DFT results

Calculations on a freestanding (010)-oriented antipolar Pbca Hf₀.₅Zr₀.₅O₂ thin film with a thickness of 4 cation layers (clean slab, Hf and Zr on alternating planes, indexed to a 10.0 × 5.2 × 5.1 Å bulk cell) with r²SCAN+rVV10 (remark: not checked against measurements; it may have no barrier to the lower form; only metastable) yield a surface energy (mean of both faces) of 2.05 J/m2, an energy relative to the bulk monoclinic (P21/c) phase of 832.7 meV per cation, an energy above the lowest structure found for this film of 71 meV per cation and a magnitude of the difference between its faces' vacuum levels of 0.01 eV.